polar Pca2₁ HfO₂ containing Cd on 6.25% of cation sites together with compensating O-site vacancies on 3.12% of O sites, stress-free, single Hf₃₀Cd₂O₆₂ special quasirandom structure, lowest-barrier path found without constraints for polarization reversal in 32 formula units
functional: r2SCAN+rVV10
remark: not checked against measurements
energy barrier for polarization reversal: 30.5 meV per formula unit

La-doped wurtzite GaN with La on 16.7% of cation sites, (0001) film, -1% biaxial strain, Ga₄₀La₈N₄₈ SQS cell, homogeneous polarization switching via the h-BN-like structure
functional: PBEsol
remark: not checked against measurements
energy barrier for polarization reversal: 442.9 meV per formula unit
reaction energy of polarization switching, E_final − E_initial, without dopant rearrangement: 9.9 meV per formula unit
P_s along c (ΔP/2): 124.1 μC/cm²

FE-phase ZrO₂ (Pca21) with [La] = 6.25% of cation sites, compensating [V_O] = 1.56% of O sites and the dopants filling consecutive cation c-planes one by one, zero stress, Zr₃₀La₂O₆₃ supercell, homogeneous switching via Pbcm with O atoms crossing the cation planes
functional: LDA
remark: not checked against measurements
energy barrier for polarization reversal: 112.7 meV per formula unit
reaction energy of polarization switching, E_final − E_initial, without dopant rearrangement: -1.0 meV per formula unit
P_s along c (ΔP/2): 61.6 μC/cm²

polar orthorhombic (Pca21) ZrO₂ with Ce on 9.38% of the cation sites, stress-free, single Zr₂₉Ce₃O₆₄ special quasirandom structure, lowest-barrier path found without constraints for polarization reversal in 32 formula units
functional: LDA
remark: not checked against measurements
energy barrier for polarization reversal: 17.7 meV per formula unit

polar orthorhombic (Pca21) Hf₀.₅Zr₀.₅O₂ with Te on 3.12% of the cation sites, zero pressure, single Zr₁₆Hf₁₅TeO₆₄ SQS realization, uniform (no nucleation or domain walls) switching via Pbcm with through-plane O displacement past the cations
functional: LDA
remark: not checked against measurements
energy barrier for polarization reversal: 153.4 meV per formula unit
reaction energy of polarization switching, E_final − E_initial, without dopant rearrangement: 0.3 meV per formula unit
P_s along c (ΔP/2): 68.3 μC/cm²

polar Pca2₁ Hf₀.₅Zr₀.₅O₂ containing Gd on 6.25% of cation sites together with compensating O-site vacancies on 1.56% of O sites, (001) film, -2% biaxial strain, one Hf₁₅Zr₁₅Gd₂O₆₃ SQS, lowest-barrier unconstrained switching path found, 32 f.u.
functional: r²SCAN
remark: not checked against measurements; the path passes a structure below both polar states
energy barrier for polarization reversal: 28.3 meV per formula unit

Dy-doped wurtzite GaN with Dy on 16.7% of cation sites, stress-free, one Ga₄₀Dy₈N₄₈ SQS, homogeneous ferroelectric reversal along the path through the layered-hexagonal nonpolar reference
functional: r2SCAN+rVV10
remark: not checked against measurements
energy barrier for polarization reversal: 366.4 meV per formula unit
reaction energy of polarization switching, E_final − E_initial, without dopant rearrangement: 3.4 meV per formula unit
P_s along c (ΔP/2): 121.2 μC/cm²

polar orthorhombic (Pca21) Hf0.5Zr0.5O2 with Si on 3.12% of the cation sites, stress-free, one quasi-random Zr16Hf15SiO64 cell, lowest unconstrained path found for polarization reversal in 32 formula units
functional: r2SCAN+rVV10
remark: not checked against measurements
energy barrier for polarization reversal: 16.9 meV per formula unit